Simulation summary

Sn<sub>2</sub>ZrS<sub>4</sub>Se<sub>2</sub> (P3m1, #156); r2SCAN+D3(BJ); conduction-band effective mass: 0.54 m₀
CsVTe<sub>2</sub> (C2/c, #15); DFT-r2SCAN; net magnetic moment μ: 0.50 μ_B/atom
Zr<sub>3</sub>Au<sub>3</sub>Cu<sub>2</sub> (P-62m, #189); DFT-HSE06; calculated VBM–CBM gap: 0.00 eV
V<sub>4</sub>CN<sub>3</sub> (P2/m, #10); DFT-HSE06; density of electronic states g(E) within roughly 0.2 eV on either side of the Fermi level: 0.359 states/eV per atom
Ti<sub>4</sub>PAsBi<sub>2</sub> (P2/m, #10); PET-OMat-S (machine-learned potential); Hill shear modulus: 39.10 GPa; aggregate Young's modulus Y (VRH): 102.6 GPa; Poisson's ratio (Hill): 0.312; polycrystalline P-wave velocity: 4.371 km/s; aggregate shear-wave velocity V<sub>S</sub>: 2.285 km/s; elastic-constant Debye temperature T<sub>D</sub>: 281.2 K
AsVO<sub>4</sub> (I4<sub>1</sub>/amd, #141); DFT (LDA); calculated direct band gap: 1.631 eV
IrNiCu (I4mm, #107), at the lattice parameters of CoNiCu; DFT-r2SCAN; density of electronic states g(E) within roughly 0.2 eV on either side of the Fermi level: 1.032 states/eV per atom; average Fermi velocity: 3.084 10⁵ m/s
MgAg<sub>2</sub>SnS<sub>4</sub> (I-4, #82); PET-OMat-S (machine-learned potential); C44: 19.57 GPa; Poisson's ratio (Hill): 0.369; polycrystalline P-wave velocity: 4.125 km/s; aggregate shear-wave velocity V<sub>S</sub>: 1.878 km/s; elastic-constant Debye temperature T<sub>D</sub>: 217.3 K
Zr2PtS3Se3 (P3m1); HSE06+D3(BJ) (remark: without LO-TO splitting); highest phonon wavenumber at q = 0 (without LO–TO splitting): 351 cm-1
GaAl<sub>2</sub>P<sub>3</sub> (Imm2, #44); DFT-PBEsol; mean atomic volume: 20.4 Å^3/atom
Na<sub>2</sub>TeBr<sub>3</sub>Cl<sub>3</sub> (Cm, #8); DFT-PBEsol; conduction-band effective mass: 1.19 m₀
2H-SnS<sub>2</sub>; r2SCAN+rVV10; mean atomic volume: 23.0 Å^3/atom